First-principles data

DFT-LDA run on rock-salt ScN (Fm-3m), biaxially strained by +1.5% in the (001) plane finished: elastic strain energy = 7.227 meV atom⁻¹, mean biaxial stress (tension positive) = 6.853 GPa
DFT (PBE) run on InSc2AlO6 (R3), (0001) biaxial strain, ε∥ = +1.5%, ε⊥ = 0 (remark: doubtful: it includes the strain energy of another functional's geometry) finished: elastic strain energy = -19.13 meV atom⁻¹
PET-OMat-S (machine-learned potential) run on K5CuSb2 (R-3m), biaxially strained by -1.2% in the (0001) plane finished: elastic strain energy = 1.451 meV atom⁻¹, mean biaxial stress (tension positive) = -0.544 GPa
MACE-MPA-0 (machine-learned potential) run on ZnIn2O4 (Pnma), uniaxial strain ∥ [100]: -1.2% finished: elastic strain energy = 0.974 meV atom⁻¹, uniaxial normal stress (compression negative) = -1.900 GPa
DFT (PBEsol) run on Co2GeSi (P21), +0.5% biaxial strain in the (001) plane finished: elastic strain energy = 0.562 meV atom⁻¹, mean biaxial stress (tension positive) = 1.769 GPa
PET-OMAD-S (machine-learned potential) run on CrN (P-6m2), biaxially strained by -2.4% in the (11-20) plane finished: elastic strain energy = 20.54 meV atom⁻¹, mean biaxial stress (tension positive) = -18.20 GPa
PET-MAD-S 1.6+D3(BJ) (machine-learned potential) run on HfNF (F-43m), uniaxial [111] strain of -3.6%, laterally clamped finished: elastic strain energy = 15.10 meV atom⁻¹, uniaxial normal stress (compression negative) = -12.76 GPa
Tersoff (force field) run on SiGe (I-4m2), uniaxial [110] strain of +3%, laterally clamped finished: elastic strain energy = 8.361 meV atom⁻¹, uniaxial normal stress (compression negative) = 4.094 GPa
PET-OMat-S (machine-learned potential) run on NbMoPt6 (P-6m2), +2% uniaxial strain along [0001], other dimensions held finished: elastic strain energy = 7.431 meV atom⁻¹, uniaxial normal stress (compression negative) = 7.253 GPa
DFT (PBEsol) run on Sc3InGaN5 (Cm), (001) biaxial strain, ε∥ = +2.4%, ε⊥ = 0 finished: elastic strain energy = 17.91 meV atom⁻¹, mean biaxial stress (tension positive) = 10.34 GPa
r²SCAN+D3(BJ) run on Hf2ZrS6 (P-3m1), uniaxial strain ∥ [1-100]: -0.75% finished: elastic strain energy = 0.567 meV atom⁻¹, uniaxial normal stress (compression negative) = -1.075 GPa
r2SCAN meta-GGA run on HfSnS2Se2, 2D form, in-plane uniaxial ε = +1%, ⊥ shortest lattice translation finished: elastic strain energy = 0.664 meV atom⁻¹, uniaxial stress (tension positive) = 0.564 N/m
PET-MAD-S 1.6 (machine-learned potential) run on MgCd4ZnS6 (P3m1), (10-10) biaxial strain, ε∥ = +2.4%, ε⊥ = 0 finished: elastic strain energy = 11.39 meV atom⁻¹, mean biaxial stress (tension positive) = 3.048 GPa
PET-OMat-S (machine-learned potential) run on cubic Ag2O (Pn-3m), +1.6% uniaxial strain along [110] finished: elastic strain energy = -0.433 meV atom⁻¹, uniaxial normal stress (compression negative) = -0.131 GPa
rigid-ion Morse (force field) run on MgZnO2 (P-4m2), biaxially strained by -3% in the (001) plane finished: elastic strain energy = 5.571 meV atom⁻¹, mean biaxial stress (tension positive) = -2.689 GPa
PET-MAD-S 1.6 (machine-learned potential) run on InGaAl2AsP2Sb (Pm), [001]–[010] shear strain: +0.75% finished: elastic strain energy = 0.094 meV atom⁻¹, shearing stress (τ) = 0.176 GPa
PET-OMAD-S (machine-learned potential) run on 2H-SiC (P6_3mc), [0001]–[1-100] shear strain: +2.25% finished: elastic strain energy = 2.608 meV atom⁻¹, shearing stress (τ) = 3.518 GPa
DFT (PBE) run on zinc-blende InP (F-43m), uniaxial strain ∥ [110]: -1% finished: elastic strain energy = 0.712 meV atom⁻¹, uniaxial normal stress (compression negative) = -0.856 GPa
DFT (PBEsol) run on MoS2, sheet, +1.2% biaxial strain in its plane finished: elastic strain energy = 4.024 meV atom⁻¹, average in-plane stress (tensile positive) = 2.002 N/m
DFT (PBEsol) run on Rb4PtPdC4 (P-3m1), biaxially strained by +1.5% in the (0001) plane finished: elastic strain energy = 1.764 meV atom⁻¹, mean biaxial stress (tension positive) = 0.758 GPa
DFT (PBEsol) run on Y2TaNbO8 (C2), biaxially strained by -1.5% in the (100) plane finished: elastic strain energy = 5.860 meV atom⁻¹, mean biaxial stress (tension positive) = -5.010 GPa
rev-vdW-DF2 run on TiZrTe4 (P2/m), uniaxial [010] strain of +2.4%, laterally clamped finished: elastic strain energy = 3.504 meV atom⁻¹, uniaxial normal stress (compression negative) = 1.683 GPa
DFT (PBEsol) run on ScNaF4 (R-3m), uniaxial strain ∥ [0001]: +0.8% finished: elastic strain energy = 0.069 meV atom⁻¹, uniaxial normal stress (compression negative) = 0.464 GPa
GFN1-xTB (tight binding) run on PtCu6 (R-3m), -2% biaxial strain in the (0001) plane finished: elastic strain energy = 4.430 meV atom⁻¹, mean biaxial stress (tension positive) = -2.618 GPa
MACE-MPA-0 (machine-learned potential) run on GeTiO4 (P-3m1), uniaxial strain ∥ [11-20]: +0.75% finished: elastic strain energy = 0.215 meV atom⁻¹, uniaxial normal stress (compression negative) = 0.394 GPa
PET-OMAD-S (machine-learned potential) run on Zr3Ga2 (P4/mbm), biaxially strained by -1.5% in the (001) plane finished: elastic strain energy = 4.153 meV atom⁻¹, mean biaxial stress (tension positive) = -2.246 GPa
DFT (PBEsol) run on cubic K2SnBr6 (Fm-3m), biaxially strained by -1.6% in the (001) plane finished: elastic strain energy = 1.229 meV atom⁻¹, mean biaxial stress (tension positive) = -0.356 GPa
MACE-MPA-0 (machine-learned potential) run on PtPdNi2Si4 (Pm), biaxially strained by +2.4% in the (010) plane finished: elastic strain energy = 7.963 meV atom⁻¹, mean biaxial stress (tension positive) = 3.964 GPa
MACE-MPA-0 (machine-learned potential) run on Al3As2Sb (I-4m2), uniaxial strain ∥ [001]: -0.75% finished: elastic strain energy = 0.229 meV atom⁻¹, uniaxial normal stress (compression negative) = -0.381 GPa
DFT (PBE) run on TaSnS4, 2D form, under an in-plane biaxial strain of +1.2% (remark: doubtful) finished: elastic strain energy = 2.447 meV atom⁻¹
SevenNet-0 (machine-learned potential) run on α-CsCl (Pm-3m), biaxially strained by +0.5% in the (111) plane finished: elastic strain energy = 0.092 meV atom⁻¹, mean biaxial stress (tension positive) = 0.079 GPa
DFT (PBE) run on InGa3As2Sb2 (P3m1), +1.6% biaxial strain in the (0001) plane finished: elastic strain energy = 4.640 meV atom⁻¹, mean biaxial stress (tension positive) = 1.589 GPa